Calculated properties

InGaZnO4 (amorphous, low density, 5.24 g/cm³), Zn atom (bonded to 4 O at 1.87 to 2.14 Å), pristine, quenched model 3; r²SCAN with semicore states (remark: such values missed their lab check; a learned potential made the glass); ⁶⁷Zn C_Q 30.2 MHz